First-principles data

trigonal MoSe2Te2W in P3m1, +3% biaxial strain in the (0001) plane, other dimensions held by rev-vdW-DF2 (remark: doubtful) => energy relative to the unstrained cell 21.88 meV/atom
trigonal MoSSe3W in P3m1, -3% biaxial strain in the (0001) plane by GFN1-xTB (tight binding) => energy relative to the unstrained cell 20.59 meV/atom, mean in-plane stress, positive in tension -6.166 GPa
monoclinic Cl6GeK2Sn in Pm, +1.5% biaxial strain in the (100) plane, other dimensions held by GGA-PBEsol => energy relative to the unstrained cell 0.553 meV/atom, mean in-plane stress, positive in tension 0.319 GPa
cubic perovskite BaMoO3 in Pm-3m, +2% biaxial strain in the (110) plane, other dimensions held by rev-vdW-DF2 => energy relative to the unstrained cell 12.87 meV/atom, mean in-plane stress, positive in tension 7.802 GPa
hexagonal AgAuLi2Sn2 in P-6m2, -2% biaxial strain in the (0001) plane by PET-OMAD-S (machine-learned potential) => energy relative to the unstrained cell 8.779 meV/atom, mean in-plane stress, positive in tension -3.892 GPa
tetragonal CaO2Zn in P-4m2, -0.75% biaxial strain in the (001) plane by GGA-PBEsol => energy relative to the unstrained cell 0.587 meV/atom, mean in-plane stress, positive in tension -0.862 GPa
monoclinic As2Ga4PSb in Pm, -1.2% biaxial strain in the (001) plane by GFN1-xTB (tight binding) => energy relative to the unstrained cell 2.603 meV/atom, mean in-plane stress, positive in tension -1.417 GPa
orthorhombic AlAs2In2Sb in Imm2, -1.2% uniaxial strain along [001] by r²SCAN => energy relative to the unstrained cell 0.689 meV/atom, uniaxial stress, positive in tension -0.624 GPa